{"compound": "cubic TlMnCrCl6", "space_group": "F-43m", "method": "r²SCAN", "largest local moment [μ_B]": 4.34, "μ0M [T]": 0.41, "energy change from FM to the most stable non-FM ordering [meV per magnetic atom]": 24.9}
{"compound": "rhombohedral LuMnFeO4", "space_group": "R3m", "method": "r2SCAN+U", "largest local moment [μ_B]": 4.03, "μ0M [T]": 0.00, "energy change from FM to the most stable non-FM ordering [meV per magnetic atom]": -143}
{"compound": "monoclinic ScWO4", "space_group": "P2_1/c", "method": "r2SCAN+U", "largest local moment [μ_B]": 0.38, "μ0M [T]": 0.00, "energy change from FM to the most stable non-FM ordering [meV per magnetic atom]": -25}
{"compound": "VMnB3", "space_group": "Cmcm", "method": "r²SCAN", "largest local moment [μ_B]": 2.21, "μ0M [T]": 0.00, "magnitude of the spin polarization at the Fermi level [%]": 0.0, "energy change from FM to the most stable non-FM ordering [meV per magnetic atom]": -23.4}
{"compound": "trigonal Na2MnTe2", "space_group": "P3m1", "method": "r²SCAN", "largest local moment [μ_B]": 4.47, "μ0M [T]": 0.00, "energy change from FM to the most stable non-FM ordering [meV per magnetic atom]": -23.9}
{"compound": "orthorhombic In2Cr6Se5S7", "space_group": "Imm2", "method": "r²SCAN", "largest local moment [μ_B]": 2.80, "μ0M [T]": 0.49, "energy change from FM to the most stable non-FM ordering [meV per magnetic atom]": 9}
{"compound": "Ra2TaMoO6", "space_group": "Fm-3m", "method": "r²SCAN", "largest local moment [μ_B]": 1.58, "μ0M [T]": 0.00, "energy change from FM to the most stable non-FM ordering [meV per magnetic atom]": -104}
{"compound": "orthorhombic ZnFe5O8", "space_group": "P222_1", "method": "r2SCAN+U", "largest local moment [μ_B]": 3.97, "μ0M [T]": 0.31, "energy change from FM to the most stable non-FM ordering [meV per magnetic atom]": -203, "experimental value": "Zn0.5Fe2.5O4 (alloy, spinel, Fd-3m): saturation moment per atom 0.829 μB"}
{"compound": "Cs4IrO4", "space_group": "C2/m", "method": "r²SCAN", "largest local moment [μ_B]": 1.17, "μ0M [T]": 0.00}
{"compound": "monoclinic BaYFe4O7", "space_group": "P2_1", "method": "r2SCAN+U", "largest local moment [μ_B]": 3.71, "μ0M [T]": 0.06, "energy change from FM to the most stable non-FM ordering [meV per magnetic atom]": -65}
{"compound": "cubic RbGdPt4", "space_group": "F-43m", "method": "r²SCAN", "largest local moment [μ_B]": 7.10, "μ0M [T]": 0.73, "magnitude of the spin polarization at the Fermi level [%]": 31, "energy change from FM to the most stable non-FM ordering [meV per magnetic atom]": 15}
{"compound": "monoclinic LiCuMn2N2", "space_group": "Pm", "method": "r²SCAN", "largest local moment [μ_B]": 2.79, "μ0M [T]": 0.00, "magnitude of the spin polarization at the Fermi level [%]": 0.0}
{"compound": "rhombohedral Cu3FePdO8", "space_group": "R-3m", "method": "r²SCAN", "largest local moment [μ_B]": 3.61, "μ0M [T]": 0.00, "magnitude of the spin polarization at the Fermi level [%]": 0.0, "energy change from FM to the most stable non-FM ordering [meV per magnetic atom]": -18.3}
{"compound": "orthorhombic FeNiGe", "space_group": "Cmcm", "method": "r²SCAN", "largest local moment [μ_B]": 2.58, "μ0M [T]": 0.83, "magnitude of the spin polarization at the Fermi level [%]": 34}
{"compound": "monoclinic ferric oxide", "space_group": "C2/c", "method": "r2SCAN+U", "largest local moment [μ_B]": 3.96, "μ0M [T]": 0.53, "energy change from FM to the most stable non-FM ordering [meV per magnetic atom]": -271, "experimental value": "Fe2O3 (α, corundum, R-3c): ordered moment 5 μB (for Fe, approximate, neutron diffraction); Fe2O3 (γ): saturation magnetisation 0.503 T"}
{"compound": "monoclinic Ba2VO4", "space_group": "P2_1/c", "method": "r2SCAN+U", "remark": "the magnetic order is undecided", "largest local moment [μ_B]": 0.69, "μ0M [T]": 0.00, "energy change from FM to the most stable non-FM ordering [meV per magnetic atom]": 0.0}